AuCuCoSn (P3m1, No. 156); DFT (PBEsol); resistivity times mean free path, ρλ (in the basal plane) 11.92 10⁻¹⁶ Ω m²; resistivity times mean free path, ρλ (along c) 15.77 10⁻¹⁶ Ω m²
TaHfCN (R3m, No. 160); DFT (PBEsol); resistivity times mean free path, ρλ (in the basal plane) 7.622 10⁻¹⁶ Ω m²; resistivity times mean free path, ρλ (along c) 12.93 10⁻¹⁶ Ω m²
MnFe (P4/mmm, No. 123); PBE+rVV10L (remark: doubtful); resistivity times mean free path, ρλ (in the basal plane) 4.263 10⁻¹⁶ Ω m²; resistivity times mean free path, ρλ (along c) 4.507 10⁻¹⁶ Ω m²
NiMo (P4/mmm, No. 123); LDA (VWN); resistivity times mean free path, ρλ (in the basal plane) 4.662 10⁻¹⁶ Ω m²; resistivity times mean free path, ρλ (along c) 7.109 10⁻¹⁶ Ω m²
β-Sn (I41/amd); optB88-vdW; resistivity times mean free path, ρλ (in the basal plane) 7.906 10⁻¹⁶ Ω m²; resistivity times mean free path, ρλ (along c) 9.707 10⁻¹⁶ Ω m²
HfTa2C3 (I4/mmm, No. 139); DFT (PBE); resistivity times mean free path, ρλ (in the basal plane) 9.561 10⁻¹⁶ Ω m²; resistivity times mean free path, ρλ (along c) 8.737 10⁻¹⁶ Ω m²; Poisson's ratio (Hill average) 0.211; longitudinal speed of sound in a polycrystal 6.491 km/s; transverse speed of sound in a polycrystal 3.927 km/s; elastic Debye temperature 570.8 K
tetragonal LaC2; DFT (PBEsol); resistivity times mean free path, ρλ (in the basal plane) 14.30 10⁻¹⁶ Ω m²; resistivity times mean free path, ρλ (along c) 9.814 10⁻¹⁶ Ω m²
D022 TaAl3; DFT (PBEsol); resistivity times mean free path, ρλ (in the basal plane) 54.97 10⁻¹⁶ Ω m²; resistivity times mean free path, ρλ (along c) 38.33 10⁻¹⁶ Ω m²
ZrTe2 (P-3m1, No. 164); PBE+D3(BJ); resistivity times mean free path, ρλ (in the basal plane) 21.99 10⁻¹⁶ Ω m²; resistivity times mean free path, ρλ (along c) 63.07 10⁻¹⁶ Ω m²
TiNbAl2 (R-3m, No. 166), same cell size and shape as TiCoAl2; DFT (PBE); resistivity times mean free path, ρλ (in the basal plane) 8.915 10⁻¹⁶ Ω m²; resistivity times mean free path, ρλ (along c) 10.35 10⁻¹⁶ Ω m²
IrCu (P4/mmm, No. 123); LDA (VWN); resistivity times mean free path, ρλ (in the basal plane) 4.018 10⁻¹⁶ Ω m²; resistivity times mean free path, ρλ (along c) 5.425 10⁻¹⁶ Ω m²
AgAl (P63/mmc, No. 194); DFT (PBEsol); resistivity times mean free path, ρλ (in the basal plane) 9.380 10⁻¹⁶ Ω m²; resistivity times mean free path, ρλ (along c) 11.10 10⁻¹⁶ Ω m²